| Compound | Symmetry | Method | r2SCAN gap without SOC [eV] |
|---|---|---|---|
| InSiSe$_3$ | P$\bar{3}$1m | r²SCAN | 1.29 |
| C6H3CsN2O6 | P-1 | r²SCAN | 1.63 |
| Cs$_2$Sn$_2$Se$_2$S | C2/m | r²SCAN | 0.67 |
| Zn2PCl | I-42d | r²SCAN | 2.40 |
| AuF$_3$ | P6$_1$22 | r²SCAN | 2.05 |
| K3PtHS2O6Cl2 | Cmc21 | r²SCAN | 3.59 |
| AuGaSe2 | Cc | r²SCAN | 1.39 |
| Sr$_3$(PO$_4$)$_2$ | Cmce | r²SCAN | 5.35 |
| post-perovskite NaMgF$_3$ | - | r²SCAN | 7.92 |
| RbAu$_4$TlP$_2$ | I$\bar{4}$ | r²SCAN | 1.05 |
| Zn2Sn2SbP3 | C2 | r²SCAN | 0.70 |
| CaSb$_3$O$_4$Br$_3$ | I4mm | r²SCAN | 1.18 |
| ordered Na$_{0.5}$Li$_{0.5}$ScF$_4$ | Cmmm | r²SCAN | 6.70 |
| (H$_3$O)$_2$SO$_4$·6H$_2$O | Cc | r²SCAN | 5.95 |
| K$_3$TiCl$_7$ | Cm | r²SCAN | 2.16 |
| CdSn$_2$F$_6$·6H$_2$O | P$\bar{1}$ | r²SCAN | 4.54 |
| C$_{16}$H$_{14}$N$_2$O$_4$Zn | P$\bar{1}$ | r²SCAN | 3.11 |
| RbTlSe | P2$_1$/m | r²SCAN | 1.63 |
| Sn$_3$WO$_6$ | C2/c | r²SCAN | 2.13 |
| Ba$_3$TiS$_5$ | I4/mcm | r²SCAN | 1.68 |
| Sr$_4$OF$_6$ | P4$_2$/nmc | r²SCAN | 4.37 |
| C$_{14}$H$_{13}$IN$_2$PdS | P$\bar{1}$ | r²SCAN | 1.58 |
| Cs$_2$CuAuCl$_6$ | I4/mmm | r²SCAN | 0.38 |
| RbKTeO$_3$ | P$\bar{3}$ | r²SCAN | 3.91 |
| La$_2$CuScTe$_5$ | Cmc2$_1$ | r²SCAN | 0.32 |
| PbBe$_2$(PO$_4$)$_2$ | P2$_1$/c | r²SCAN | 5.21 |
| Mg$_5$GeBr$_{12}$ | C2/m | r²SCAN | 3.71 |
| ordered KI$_{0.25}$Br$_{0.75}$ | Pm$\bar{3}$m | r²SCAN | 4.94 |
| C$_2$H$_{12}$Br$_4$HgN$_2$O | P2$_1$/m | r²SCAN | 2.83 |
| ordered Cs$_{1.5}$Rb$_{0.5}$AuAs | Pm | r²SCAN | 1.01 |
| (N$_2$H$_6$)(BF$_4$)$_2$ | P$\bar{1}$ | r²SCAN | 8.87 |
| Pb$_3$MgTa$_2$O$_9$ | P$\bar{3}$m1 | r²SCAN | 3.17 |